First-principles data

PET-OMat-S+D3(BJ) (machine-learned potential) gives TeSe in P3221, no. 154 (+1.6% biaxial strain in the (0001) plane) a strain energy of 1.379 meV/atom and a mean in-plane normal stress in the tension-positive convention of 0.504 GPa.